First-principles data

Ge (germanium) (space group Fd-3m), substitutional Ga solute on the Ge site at a coherent (111) twin boundary, charge 0, carrier retained (heavily doped case), bulk site taken as zero / PBEsol on rescaled r2SCAN geometries (VASP) (remark: not checked against measurements) / site energy ΔE in a hexagonal (ABA) stacking environment, 1.2 Å from the central plane of the planar defect: 0.004 eV / site energy at 2.1 Å from the fault center (cubic stacking): 0.006 eV / site energy at 4.5 Å from the fault center (cubic stacking): -0.003 eV
SiC (space group F-43m), S on C's site at the intrinsic stacking fault on (111), charge 0, relative to its site in the bulk / HSE06 on r2SCAN geometries (VASP) (remark: not checked against measurements; the charge may not stay on the guest) / E_site (hexagonal stacking, 0.3 Å from the fault midplane toward the anion face): 0.865 eV / site energy at 2.2 Å from the fault center toward the cation face (hexagonal stacking): 0.537 eV / site energy at 4.7 Å from the fault center toward the cation face (cubic stacking): 0.205 eV
GaAs (gallium monoarsenide) (space group F-43m), C_Ga at the ESF on the (111) plane, +1 charge state, referenced to the corresponding bulk site on the energetically favored side of the polar fault / r2SCAN (VASP) (remark: not checked against measurements; uncertain by about 0.005 eV from the potential step across the fault) / segregation energy E_seg (negative if favorable) in locally cubic stacking, 1.2 Å from the fault center on the anion-face side: -0.013 eV / site energy at 2.0 Å from the fault center toward the cation face (hexagonal stacking): 0.028 eV / E_site (hexagonal stacking, 4.5 Å from the fault midplane toward the anion face): 0.036 eV / site energy at 5.3 Å from the fault center toward the cation face (cubic stacking): -0.032 eV / site energy at 8.6 Å from the fault center toward the cation face (cubic stacking): -0.004 eV